Computed values

r2SCAN gives polar orthorhombic (Pca21) Hf$_{0.5}$Zr$_{0.5}$O$_2$ with Ga on 6.25% of the cation sites and F on 3.12% of the anion sites (0 GPa, one Hf$_{15}$Zr$_{15}$Ga$_2$O$_{62}$F$_2$ quasirandom supercell, spatially uniform +P to −P switching, tetragonal pathway) (remark: the same calculation in r2SCAN+rVV10 missed its lab check; the tetragonal structure is distorted; real films switch at far lower fields) an intrinsic switching field from the maximum slope of the energy path, forward of 12.9 MV/cm and an intrinsic coercive field from the maximum slope of the switching path, backward of 8.0 MV/cm.
LC-ωPBE-D3(BJ)/SMD//B3LYP-D4 gives Si-Si oxidation in the SiH$_2$(OH)-SiH(SiH$_3$)$_2$ silicon cluster model by H$_2$O$_2$(aq) (stepwise oxidation mechanism, 3 additional explicit waters, etchant concentration 1 mol/L) (remark: this method missed its lab check; in ωB97M-V/SMD it lies below a neighboring minimum, so is no barrier from that side) a ΔG‡(TS1) vs. separated reactants (Si–O formation + H transfer, 25 °C) of 71.5 kJ/mol.
one-shot HSE06 on r2SCAN+rVV10 orbitals and geometries predicts that a Pbcn HfO$_2$ (110) slab in vacuum (2 cation layers) (indices in the a, b, c = 4.9, 5.7, 5.2 Å setting, adsorbate-free) (remark: not checked against measurements; the k-mesh can miss a band edge) has an IP (average of both sides) of 7.81 eV, a mean electron affinity of the two faces of 1.67 eV and a theoretical band-gap energy (counting any surface states) of 6.14 eV.
DD-r2SCAN gives an O monovacancy complexed with substitutional S on the O site (V$_\text{O}$–S$_\text{O}$) in α-quartz silicon(IV) oxide (overall spin moment 1 μB when the defect charge is -1, 0 μB when it is -2, metastable arrangement when it is -2) (remark: the same atoms are lower as another defect) a mass-weighted lattice relaxation ΔQ between the -1 and -2 charge states of 4.59 amu^½ Å and a maximum ionic displacement between the -1 and -2 charge states of 0.58 Å.
r2SCAN+rVV10 predicts that layered hexagonal (held flat) Ga0.75Sc0.25N with Gd on 2.08% of the cation sites (stress-free, one quasi-random Ga35Sc12GdN48 cell) has an effective CN of Ga of 3.9, a mean bond length at Ga sites of 1.989 Å, an effective CN of Sc of 4.6, a mean bond length at Sc sites of 2.119 Å, an effective CN of Gd of 4.7 and a mean bond length at Gd sites of 2.250 Å.
RPBE on rescaled rev-vdW-DF2 geometries predicts that a single B-for-Sc substitution 4.9 Å under the mixed Al–Sc termination of Al$_3$Sc(111) (B displaced from the lattice site after relaxation) (remark: the same calculation in rev-vdW-DF2 missed its lab check on pure metals) has a ΔE$_{sub}$ (B from BH$_3$(g) − 3/2 H$_2$(g), Sc to Sc(s)) of 2.87 eV.
scalar-relativistic r2SCAN predicts that an isolated neutral Mg–Cr atom pair (unrestricted formalism, lowest electronic state obtained) has a S² expectation value at an internuclear distance of 0.45 Å of 2.02, a S² expectation value at an internuclear distance of 0.5 Å of 2.03, a S² expectation value at an internuclear distance of 0.6 Å of 2.02, a S² expectation value at an internuclear distance of 0.7 Å of 2.02, a S² expectation value at an internuclear distance of 0.8 Å of 2.02 and a S² expectation value at an internuclear distance of 0.9 Å of 2.02.
PBEsol on HSE06 geometries gives the model's 14 O atoms bonded to one Ga and one Si in the amorphous SiO2 in a stack of SiO$_2$/GaN(1-100) (remark: atoms' shifts narrowly missed their lab check; one small model of the interface) a mean initial-state ΔBE(O 1s) relative to the a-SiO$_2$ interior average of -0.31 eV, a lowest initial-state O 1s BE shift with respect to the average line position inside the a-SiO$_2$ of -0.71 eV and a highest initial-state O 1s CLS from the average line in the interior of the amorphous SiO$_2$ of -0.14 eV.
PBEsol predicts that an C atom in an interstitial site at the Σ11 (113) symmetric tilt grain boundary with tilt axis [1-10] in fluorite NiSi$_2$ (one impurity atom per 0.72 nm²) (remark: not checked against measurements) has a change in ideal work of separation per segregant atom, Rice-Wang thermodynamic model, segregant remaining at its as-fractured site (negative if embrittling) of 0.11 eV.
CCSD(T)//ωB97X-D3(BJ) predicts that the gas-phase dissociative electron attachment e⁻ + YEtCl2 → YEtCl⁻ + Cl (remark: not checked against measurements) has a thermochemical onset at 0 K of 4.16 eV.
r2SCAN+rVV10 on rescaled rev-vdW-DF2 geometries gives Hf in place of one Co atom 0.9 Å below the Co/Si-terminated CoSi(100) surface (remark: the same calculation in rev-vdW-DF2 missed its lab check on pure metals; the slab may have a lower magnetic state; the clean slab may be magnetic) an energy to replace one cobalt atom with hafnium, using solid hafnium and ferromagnetic solid cobalt as reservoirs of -0.17 eV.
ωB97M-V/SMD//B3LYP-D4 predicts that the Ge–O bond-breaking reaction between the F⁻ ion and Ge(OH)$_3$-OH under aqueous conditions (3 additional explicit H₂O, etchant at 1 mol L⁻¹, associative reaction path) (remark: this method missed its lab check; in ωB97M-V/SMD it lies below a neighboring minimum, so is no barrier from that side) has a G(TS2, 2 H transfers) − G(separated reactants) at 25 °C of 65.6 kJ/mol.
PBEsol on r2SCAN geometries gives Co migration by the vacancy mechanism in Rh in Fm-3m (on Rh's site, paired with a vacancy of Rh) (remark: not checked against measurements) an E$_m$ (3D) of 1.78 eV, a highest transition-state energy among the impurity hops, referenced to the ground-state impurity–vacancy complex of 1.42 eV and a solute–vacancy binding energy (positive = attractive) of 0.03 eV.
r2SCAN gives an O monovacancy complexed with substitutional Si on the Ge site (V$_\text{O}$–Si$_\text{Ge}$) in rutile germanium(IV) oxide in P4$_2$/mnm, No. 136 (charge +2, atom: Ge with 5 O at 1.77 to 1.87 Å, 2.1 Å from the defect) a ground-state partial charge on germanium from Bader analysis of 2.51 e and a Δq$_{Bader}$(Ge) relative to the pristine bulk of -0.07 e.
collision-limit rate theory on PBE0-D3(BJ)//ωB97X-D3(BJ) predicts that gas-phase ligand exchange between Ni(TMEDA)Cl$_2$ and BH$_3$ to give NiH(TMEDA)Cl and BH$_2$Cl (tmeda: tetramethylethylenediamine) (remark: not checked against measurements; no saddle was found, and the real rate may be far lower; a ground state's spin is unsure) has a log10 of an upper limit on the rate constant (cm³ molecule⁻¹ s⁻¹) at 100 °C in the high-pressure limit of -17.6, a log10 of an upper limit on the rate constant (cm³ molecule⁻¹ s⁻¹) at 200 °C in the high-pressure limit of -15.5, a log10 of an upper limit on the rate constant (cm³ molecule⁻¹ s⁻¹) at 300 °C in the high-pressure limit of -14.2 and a log10 of an upper limit on the rate constant (cm³ molecule⁻¹ s⁻¹) at 400 °C in the high-pressure limit of -13.3.
HISS predicts that a molecule of N$_2$ occupying an interstice of an amorphous InGaZnO$_4$ network quenched at 3 kelvin per picosecond (site next to a void, relaxing at q = 0 to an N$_2$ molecule with no N–metal bonds, Fermi level at the CBM, referenced to gas-phase N$_2$) (remark: a learned potential made the glass; not checked against measurements; without dispersion; one site in one model) has a formation energy in charge state 0 of 1.03 eV.